## YScInN3 (Imm2)
rSCAN results
remark: doubtful: it includes the strain energy of another functional's geometry
E<sub>f</sub>: -1.3 eV atom⁻¹

## MoSn3S8 (R-3m)
DFT (PBEsol) results
E<sub>f</sub>: -0.4 eV atom⁻¹

## ReMoS<sub>2</sub>Se<sub>2</sub> (P3m1)
PBE+D3(BJ) results
E<sub>f</sub>: -0.6 eV atom⁻¹

## NiCoSi (F-43m)
PET-OMat-S (machine-learned potential) results
E<sub>f</sub>: -0.1 eV atom⁻¹

## NbSi5C6 (P3m1)
DFT (r2SCAN) results
E<sub>f</sub>: -0.2 eV atom⁻¹

## ReMo (Cmm2)
PW91 results
remark: doubtful: it includes the strain energy of another functional's geometry
E<sub>f</sub>: 0.1 eV atom⁻¹

## Ga<sub>2</sub>Tl<sub>2</sub>Se<sub>3</sub>Te (P3m1)
PET-MAD-S 1.6 (machine-learned potential) results
remark: doubtful: it includes the strain energy of another functional's geometry
E<sub>f</sub>: -0.4 eV atom⁻¹

## NbW3S3Se5 (Pm)
r2SCAN+rVV10 results
remark: doubtful: it includes the strain energy of another functional's geometry
E<sub>f</sub>: -0.8 eV atom⁻¹

## AgCo (P-6m2)
DFT (PBE) results
E<sub>f</sub>: 0.4 eV atom⁻¹

## ordered InP<sub>0.5</sub>As<sub>0.5</sub> (F-43m)
DFT (PBEsol) results
E<sub>f</sub>: -0.2 eV atom⁻¹

## W2TiVS8 (Pmm2)
MACE-MPA-0 (machine-learned potential) results
remark: doubtful: it includes the strain energy of another functional's geometry
E<sub>f</sub>: -0.9 eV atom⁻¹

## Sn<sub>2</sub>NiCo<sub>2</sub>S<sub>2</sub> (C2/m)
DFT (PBEsol) results
E<sub>f</sub>: -0.4 eV atom⁻¹

## Co<sub>3</sub>Sr<sub>2</sub>BaO<sub>6</sub> (C2)
DFT (LDA) results
E<sub>f</sub>: -1.9 eV atom⁻¹

## ZrSiN<sub>2</sub>O (Cc)
optB88-vdW results
remark: doubtful: it includes the strain energy of another functional's geometry
E<sub>f</sub>: -2.0 eV atom⁻¹

## NbSiC<sub>2</sub> (P3m1)
DFT (PBEsol) results
E<sub>f</sub>: 0.1 eV atom⁻¹

## ErZnKH<sub>6</sub> (P3m1)
MACE-MPA-0 (machine-learned potential) results
remark: not the ground state
E<sub>f</sub>: -0.2 eV atom⁻¹